First-principles data

1. LaY₂AlO₆ (Cmc2₁, orthorhombic): DFT-r2SCAN density 5.280 g/cc, mean NN distance 2.001 angstrom, lattice constant a 8.866 angstrom, b 11.45 angstrom, c 5.452 angstrom, average distance d_avg from La to the 7 nearest atoms 2.470 angstrom
2. Cd2HfSnO6 (R3): DFT-PBEsol density 8.203 g/cc, mean NN distance 2.084 angstrom, lattice constant a 5.527 angstrom, c 14.19 angstrom, average distance d_avg from Cd to the 3 nearest atoms 2.208 angstrom
3. MgZnSiO₄ (C2/m, monoclinic): DFT-r2SCAN density 4.113 g/cc, mean NN distance 1.770 angstrom, lattice constant a 10.27 angstrom, b 5.944 angstrom, c 4.807 angstrom, β angle of the conventional unit cell 90.01 deg
4. InBAsP (I2₁2₁2₁, orthorhombic): DFT-PBE density 4.954 g/cc, mean NN distance 2.217 angstrom, lattice constant a 5.204 angstrom, b 5.226 angstrom, c 11.42 angstrom, average distance d_avg from As to the 2 nearest atoms 2.224 angstrom